First-principles data

When a CaCuO<sub>2</sub>(001) slab [Cmcm, no. 63] (film thickness 3.8 Å) is calculated with r2SCAN+D3(BJ)-ATM, the ionization potential is 4.61 eV.
We ran DFT-HSE06 on a ZnInGeAs<sub>3</sub>(010) slab [Cm, no. 8] (film thickness 8.2 Å) and found that its ionization potential is 5.29 eV.
When a Cs<sub>3</sub>Cl<sub>2</sub>Br(10-10) slab [P-3m1, no. 164] (film thickness 8.6 Å) is calculated with DFT-r2SCAN, the ionization potential is 5.36 eV.
We ran DFT (LDA) on a sheet of Sb4Se3Te3 [Cm] (1 layer) (remark: doubtful) and found that its ionization potential is 5.34 eV.